DFT results

crystal & symmetry & case & method & remark & result \\
\hline
the reaction Hf(NH)Cl2* + H* → Hf(NH)Cl* + HCl* on Hf/N-terminated HfN(100) & - & - & harmonic transition-state theory on optB88-vdW//rev-vdW-DF2 & the same calculation in rev-vdW-DF2 missed its lab check on barriers; the path's real top is probably higher; a lower minimum lies just before the saddle; only an estimate, as no saddle converged; a reactant or product has no intact minimum & log10 of the forward rate constant in s⁻¹ (200 °C, per site at unit coverages) -18.0; log10 of the forward rate constant in s⁻¹ (300 °C, per site at unit coverages) -12.5; log10 of the forward rate constant in s⁻¹ (400 °C, per site at unit coverages) -8.6 \\
the reaction CCCHCHCHCC* → CCHCHCHCC* + C* on Rh(100) & - & - & RPBE//rev-vdW-DF2 & the barrier may be far too high, as the path may not begin at the reactant's lowest pose & activation barrier from the adsorbed reactant 1.08 eV \\
monoclinic zirconium(IV) oxide & #14 & complex of a La-for-Zr substitution and H in an interstitial position, charge +1, spin 1/2, about C1 symmetry, nucleus: O with 3 Zr at 2.15 to 2.25 Å and 1 La at 2.41 Å, 4.48 Å from the atom with the most spin & HSE & a lower, rearranged state exists & principal ¹⁷O hyperfine value (smallest in size) -1.13 MHz; principal ¹⁷O hyperfine value (middle in size) -1.16 MHz; principal ¹⁷O hyperfine value (largest in size) -7.08 MHz; core-polarization part of the isotropic ¹⁷O hyperfine coupling 1.62 MHz \\
Si–O bond cleavage in SiH(OSiH3)2–OSiH3 (HSQ cluster model) by HF2⁻ in aqueous solution & - & 3 further explicit waters, etchant at 1 mol/L, associative path & PBE0-D3(BJ)/SMD//B3LYP-D4 & this method missed its lab check & Gibbs energy barrier at 25 °C (largest rise from the reactants or any minimum reached first) 56.8 kJ/mol; log10 of the Eyring rate per bond in s⁻¹ (25 °C, 1 mol/L of etchant) 2.8 \\
rhombohedral LaAlO3 & R-3c & Mg on Al's site next to interstitial H, in its lowest form at each charge & HSE & rough, as the host's stress is far from linear; not checked against measurements & relaxation volume (charge +1, Fermi level at the valence band top) 11.2 Å³; relaxation volume (charge +1, Fermi level at the conduction band bottom) 9.7 Å³ \\
H interstitial near SiO2 on both polar faces of Al0.25Ga0.75N & - & 2.4 Å into the amorphous SiO2 from interface 1, the metal face, (0001), of Al0.25Ga0.75N against SiO2, bonded to 1 O at charge +1, bonded to 1 Al + 1 Si at charge -1 & HSE & one site in one model; a metastable level; the H stays a proton, with its electrons on the stack's own atoms; its depth differs with its charge; this method missed its lab check; includes rebonding & mass-weighted displacement ΔQ between the charge states (0/-1) 24.3 amu^½ Å \\
amorphous In-Ga-Zn-O (In:Ga:Zn = 5:1:3) & - & In atom (bonded to 6 O; 3.77 Å from the defect) at an O vacancy (charge +2; the missing O was bonded to 2 In and 1 Ga; nearest metals In at 1.4 Å, In at 2.5 Å, Zn at 2.9 Å, Ga at 3.0 Å and Zn at 3.3 Å) & r²SCAN & not checked against measurements; a learned potential made the glass; includes a lasting rearrangement of the glass; without the cell's charged background, about 0.2 eV higher per unit of positive charge; with the core hole its sign may differ & initial-state In 1s binding-energy shift (relative to its element's mean in the defect-free film) 0.03 eV; initial-state In 1s binding-energy shift (relative to the same atom without the defect) 0.27 eV \\
reactant complex of the gas-phase abstraction Al(CH3CH(CH3)O)(CH3)2 + O → Al(CH3CH(CH3)O)(CH2)(CH3) + OH & - & triplet & ωB97X-D3(BJ) & - & entropy at 298 K and 1 bar relative to the separated reactants -122.0 J/(mol K); Al-O distance (additional bond between the two reactants) 1.76 Å; Al-O Mayer bond order (additional bond between the two reactants) 1.06; total Hirshfeld charge on the first reactant's atoms 0.30 e; net spin population on the first reactant's atoms 1.04 \\